First-principles data

With r2SCAN+rVV10, we obtain for a Ru atom (in O3Ru; bonded to 3 O, and to Ge of the surface) of reacted RuO4 (split into O2Ru (on Ge and Si), O (on Si) and O (on Ge and Si)) on Si0.5Ge0.5(100) with Si–OH and Ge–H on every dimer, alternating sides along the dimer row (adsorbed at a surface density of 0.82 × 10¹⁴ per cm²) (remark: one random arrangement of the alloy; other products may be lower) a d_min(Ru–O) of 1.65 Å, a longest Ru–O bond of 2.22 Å, an adsorbate–surface Ru–Ge bond length of 2.44 Å and a height above the topmost non-hydrogen atom of the adsorbate-free surface of 0.0 Å.